DFT results

Calculations on orthorhombic ordered AlTa₀.₅Nb₀.₅O₄ (space group Imm2) with PBEsol0+SOC yield an incompressibility of 246 GPa.
With SCAN+rVV10, we obtain for HT-LiCoO₂ (uniaxially strained by +3.6% along [11̄00]) a theoretical E_g (direct) of 2.284 eV.